Within PBEsol on HSE06 geometries, the point defect Co_Sn in rutile SnO₂ (charge 0, spin 1/2, about D2h symmetry, nucleus: Sn with 6 O at 2.04 to 2.11 Å, 3.66 Å from the atom with the most spin, mean of 4 alike) (remark: the isotropic part lacks core polarization) is found to have an isotropic component of the tin-119 hyperfine tensor of 26.1 MHz and an A_dip(¹¹⁹Sn) (A∥ = A_iso + 2A_dip) of 0.66 MHz.